Cu<sub>2</sub>GaS<sub>3</sub> (Cc, No. 9); DFT (r2SCAN); occupied S 3p band centre relative to E<sub>F</sub> -3.80 eV
BaSrCa<sub>2</sub> (Cmcm, No. 63); DFT (r2SCAN); d<sub>NN</sub>(Sr–Ca) 4.10 angstrom; d<sub>NN</sub>(Ba–Ca) 4.14 angstrom
Gd<sub>2</sub>Ni<sub>7</sub> (R-3m, No. 166); DFT (r2SCAN); interband part of Im ε(ω) at a photon energy of 3 eV 13; interband part of Im ε(ω) at a photon energy of 5 eV 7.4
KY<sub>2</sub>Ti<sub>2</sub>O<sub>5</sub>S<sub>2</sub> (P4/mmm, No. 123); hybrid DFT (HSE06); magnitude of the largest Ti magnetic moment within atomic spheres 0.35 μB
C<sub>7</sub>H<sub>7</sub>N<sub>3</sub>OS (P-1, No. 2); r2SCAN+rVV10; electron density-of-states effective mass 8.9 m_0; effective density of states in the conduction band at 300 K 6.6e+20 cm^-3; CB1–CB2 separation 0.17 eV; m<sub>h</sub>* 4.9 m_0; m*<sub>DOS</sub>,h 6.4 m_0; effective DOS N<sub>v</sub> (T = 300 K) 4.1e+20 cm^-3
CaNiPtSi<sub>2</sub> (I-4m2, No. 119); DFT (r2SCAN); density of states at the Fermi level 0.54 per eV per atom
Ti<sub>8</sub>FeGa<sub>2</sub> (Immm, No. 71); DFT (r2SCAN); density of states at the Fermi level 0.61 per eV per atom
Au<sub>2</sub>TiAl (P4/mmm, No. 123); DFT (r2SCAN); magnetization M 0.28 μB/atom